Simulation summary

| Formula | Symmetry | Functional | Result |
|---|---|---|---|
| K₃NaAg₂As₂ | Pm | r2SCAN+rVV10 | NN Ag–As separation 2.53 Å; NN Na–As separation 3.13 Å; NN K–As separation 3.26 Å; K–K nearest-neighbor distance 3.33 Å; NN K–Na separation 3.34 Å |
| SrEu2SbBr3 | P4/mmm | r2SCAN+rVV10 | theoretical band gap 0.00 eV |
| RbBr·H₂O | Pmma | r2SCAN+rVV10 | effective mass of holes in the a direction 2.7 m0; hole effective mass along b 4.5 m0; hole effective mass along the c axis 9.4 m0 |
| MoNi₄Pd₃ | I4/mmm | r²SCAN | number of electrons in occupied 4d states per Mo atom 5.2; barycentre of the filled part of the Mo 4d band referenced to the Fermi energy -3.45 eV; number of electrons in occupied 3d states per Ni atom 8.8; barycentre of the filled part of the Ni 3d band referenced to the Fermi energy -1.85 eV; number of electrons in occupied 4d states per Pd atom 9.3; barycentre of the filled part of the Pd 4d band referenced to the Fermi energy -3.42 eV |